Computed values

Cs₂RbF₃ (No. 139)
functional: r2SCAN
gravimetric heat capacity at constant volume (298 K): 0.356 kJ/(kg K)

ordered CuGa₀.₅Al₀.₅Se₂ (No. 121)
functional: r2SCAN
gravimetric heat capacity at constant volume (298 K): 0.345 kJ/(kg K)

K₂ZnSiSe₄ (No. 70)
functional: r2SCAN+rVV10
gravimetric heat capacity at constant volume (298 K): 0.384 kJ/(kg K)

ZnCl2 (I-42d)
functional: r2SCAN+rVV10
gravimetric heat capacity at constant volume (298 K): 0.509 kJ/(kg K)

zincblende CdTe (No. 216)
functional: r2SCAN+rVV10
gravimetric heat capacity at constant volume (298 K): 0.203 kJ/(kg K)

Ca2CuF6 (Cmce)
functional: r2SCAN
gravimetric heat capacity at constant volume (298 K): 0.749 kJ/(kg K)

ScOI (No. 12)
functional: r2SCAN+rVV10
gravimetric heat capacity at constant volume (298 K): 0.336 kJ/(kg K)

CaBi2HfO6 (R3)
functional: r2SCAN
gravimetric heat capacity at constant volume (298 K): 0.283 kJ/(kg K)

SrCuF₄ (No. 140)
functional: r2SCAN
gravimetric heat capacity at constant volume (298 K): 0.573 kJ/(kg K)

AgZn₂F₅ (No. 63)
functional: r2SCAN
gravimetric heat capacity at constant volume (298 K): 0.530 kJ/(kg K)

CsNaGa2H8 (R-3)
functional: r2SCAN
gravimetric heat capacity at constant volume (298 K): 0.557 kJ/(kg K)

KGa₂Cl₇ (No. 33)
functional: r2SCAN+rVV10
gravimetric heat capacity at constant volume (298 K): 0.541 kJ/(kg K)

Fe2O(PO4) (C2/c)
functional: r2SCAN+U
gravimetric heat capacity at constant volume (298 K): 0.627 kJ/(kg K)

ordered Hf₀.₅Zr₀.₅RhSb (No. 160)
functional: r2SCAN
gravimetric heat capacity at constant volume (298 K): 0.198 kJ/(kg K)

RbErZnTe₃ (No. 63)
functional: r2SCAN+rVV10
gravimetric heat capacity at constant volume (298 K): 0.209 kJ/(kg K)

BiInGa₂S₆ (No. 15)
functional: r2SCAN
gravimetric heat capacity at constant volume (298 K): 0.348 kJ/(kg K)